Simulation summary

When Nb2Pd [I4/mcm] (under biaxial strain of -2.4% in the (001) plane) is calculated with HSE06, the electronic density of states near the Fermi level (within about 0.2 eV) is 0.854 states/eV per atom, the ΔE vs. the undeformed cell is 25.04 meV per atom and the ⟨σ∥⟩ (tension positive) is -9.954 GPa.
We ran rev-vdW-DF2 on ScAg5Si [P4/mmm] and found that its electronic density of states near the Fermi level (within about 0.2 eV) is 0.512 states/eV per atom.
We ran HSE06 on TaMn4Pt [F-43m] and found that its electronic density of states near the Fermi level (within about 0.2 eV) is 0.524 states/eV per atom.
We ran SCAN on HfNbP2 [R3m] and found that its electronic density of states near the Fermi level (within about 0.2 eV) is 0.526 states/eV per atom and its ⟨vF⟩ is 4.433 10⁵ m/s.
We ran HSE06 on HfAu5Al4 [P4/mmm] (same cell size and shape as HfIr5Al4) and found that its electronic density of states near the Fermi level (within about 0.2 eV) is 0.327 states/eV per atom.
When CaSc2Ir3 [P4/mmm] is calculated with PBEsol, the electronic density of states near the Fermi level (within about 0.2 eV) is 0.393 states/eV per atom.
When In2GaTe3 [P-3m1] (under biaxial strain of +2% in the (0001) plane) is calculated with LDA, the electronic density of states near the Fermi level (within about 0.2 eV) is 0.407 states/eV per atom.
We ran HSE06 on cubic Laves phase TaCr2 (+2% strain applied along the [111] axis) and found that its electronic density of states near the Fermi level (within about 0.2 eV) is 0.527 states/eV per atom, its ΔE vs. the undeformed cell is 4.307 meV per atom and its σ (uniaxial, tension positive) is 5.321 GPa.
We ran HSE03+SOC on eta-AuSn4 [Ccce] and found that its electronic density of states near the Fermi level (within about 0.2 eV) is 0.408 states/eV per atom.
We ran r2SCAN on Hf2MoIn [P4/mmm] and found that its electronic density of states near the Fermi level (within about 0.2 eV) is 0.505 states/eV per atom and its ⟨vF⟩ is 4.443 10⁵ m/s.
We ran LDA on NiSiP2 [P-4m2] and found that its electronic density of states near the Fermi level (within about 0.2 eV) is 0.387 states/eV per atom, its ⟨vF⟩ is 5.482 10⁵ m/s, its VRH shear modulus G is 42.65 GPa, its VRH Young's modulus is 115.1 GPa, its elastic stiffness c11 is 179.3 GPa and its elastic stiffness c12 is 68.99 GPa.
We ran LDA (VWN) on Y2PtP [Amm2] (same cell size and shape as Ca2PtP) and found that its electronic density of states near the Fermi level (within about 0.2 eV) is 0.527 states/eV per atom and its ⟨vF⟩ is 3.399 10⁵ m/s.
We ran PBEsol on Sc2HfO2 [Immm] and found that its electronic density of states near the Fermi level (within about 0.2 eV) is 0.576 states/eV per atom, its VRH shear modulus G is 74.85 GPa, its VRH Young's modulus is 194.1 GPa, its Poisson's ratio (Hill) is 0.296, its longitudinal sound velocity vl (polycrystalline) is 5.863 km/s and its transverse acoustic velocity vT in polycrystalline form is 3.155 km/s.
When Y5SbP4 [Immm] (+4.5% shear strain between [010] and [001]) is calculated with HSE06, the electronic density of states near the Fermi level (within about 0.2 eV) is 0.078 states/eV per atom, the ΔE vs. the undeformed cell is 6.717 meV per atom and the τ is 1.974 GPa.
We ran PBEsol+SOC on BaZn2As2 [P4/mmm] (remark: doubtful) and found that its electronic density of states near the Fermi level (within about 0.2 eV) is 0.290 states/eV per atom.
We ran PBEsol on Nb3Ir [Pm-3n] (+1% biaxial strain in the (001) plane) and found that its electronic density of states near the Fermi level (within about 0.2 eV) is 0.689 states/eV per atom, its ΔE vs. the undeformed cell is 5.165 meV per atom and its ⟨σ∥⟩ (tension positive) is 4.890 GPa.
We ran vdW-DF2 on Sn2Si3 [Cm] (remark: doubtful) and found that its electronic density of states near the Fermi level (within about 0.2 eV) is 0.065 states/eV per atom.
We ran r2SCAN on MoCu2 [I4/mmm] and found that its electronic density of states near the Fermi level (within about 0.2 eV) is 0.592 states/eV per atom, its ⟨vF⟩ is 5.529 10⁵ m/s, its direction-averaged Drude plasma frequency is 7.084 eV, its Drude ħω_p (ab-plane component) is 7.912 eV, its ωp ∥ c is 5.036 eV and its direction-averaged resistivity scaling figure of merit (ρ0λ) is 6.717 10⁻¹⁶ Ω m².
When Mg2YSi2 [P4/mmm] (under biaxial strain of +1.6% in the (001) plane) is calculated with SCAN, the electronic density of states near the Fermi level (within about 0.2 eV) is 0.309 states/eV per atom.
When Mn2Ge [P6_3/mmc] (under biaxial strain of +1% in the (0001) plane) is calculated with OFR2, the electronic density of states near the Fermi level (within about 0.2 eV) is 0.743 states/eV per atom, the spin polarization around the Fermi energy is -10.63 %, the largest local spin magnetic moment μ_spin is 2.686 μB, the ΔE vs. the undeformed cell is 3.374 meV per atom and the ⟨σ∥⟩ (tension positive) is 4.179 GPa.
When HfAg2 [P4/nmm] is calculated with r2SCAN (remark: doubtful), the electronic density of states near the Fermi level (within about 0.2 eV) is 0.263 states/eV per atom.
When Sr2N2Cl [C2/c] (-1% biaxial strain in the (001) plane) is calculated with r2SCAN-L, the electronic density of states near the Fermi level (within about 0.2 eV) is 0.456 states/eV per atom.
We ran LDA (VWN) on CoSn2 [I4/mcm] (+2.4% strain applied along the [100] axis) and found that its electronic density of states near the Fermi level (within about 0.2 eV) is 0.503 states/eV per atom.
When TaVMn4Ga2 [I4/mmm] is calculated with LDA (remark: doubtful), the electronic density of states near the Fermi level (within about 0.2 eV) is 0.722 states/eV per atom, the spin polarization around the Fermi energy is -66.05 % and the largest local spin magnetic moment μ_spin is 1.469 μB.